Calculated properties

[r2SCAN meta-GGA] ZrTa7Al4C4 (#8): mean nearest-neighbour (NN) distance of tantalum for a coordination number of 3 = 2.177 Å, mean nearest-neighbour (NN) distance of zirconium for a coordination number of 3 = 2.262 Å